Simulation summary

Calculations on an O atom (of a hydroxyl; neighbours Zn at 2.11 Å (which has 4 O), In at 2.24 Å (5 O), Zn at 2.25 Å (4 O); H at 0.975 Å; 0.98 Å from the defect) at interstitial H (charge +1; as a hydroxyl; nearest metals Zn at 2.4 Å, Zn at 2.4 Å, Ga at 2.7 Å, In at 2.9 Å and Zn at 3.4 Å) in low-density amorphous InGaZnO4 (4.75 g/cm³) with DFT-r2SCAN (remark: not checked against measurements; a learned potential made the glass; without the cell's charged background, about 0.2 eV higher per unit of positive charge; with the core hole its sign may differ) yield an initial-state O 1s binding-energy shift (relative to its element's mean in the defect-free film) of 0.96 eV and an initial-state O 1s binding-energy shift (relative to the same atom without the defect) of 1.51 eV. With DFT-r2SCAN, we obtain for an O atom (bonded to 2 In, 1 Ga and 1 Zn; 3.94 Å from the defect) at interstitial H (charge -1; as a hydroxyl; nearest metals Zn at 2.4 Å, Zn at 2.4 Å, Ga at 3.1 Å, In at 3.4 Å and Ga at 3.4 Å) in In-Ga-Zn oxide (amorphous, 1:1:4 metal atomic ratio) (remark: not checked against measurements; a learned potential made the glass; metals trap two of the electrons, and in HSE06 such forms are almost never as stable as charge +1; without the cell's charged background, about 0.2 eV higher per unit of positive charge; with the core hole its sign may differ) an initial-state O 1s binding-energy shift (relative to its element's mean in the defect-free film) of -0.17 eV and an initial-state O 1s binding-energy shift (relative to the same atom without the defect) of 0.02 eV.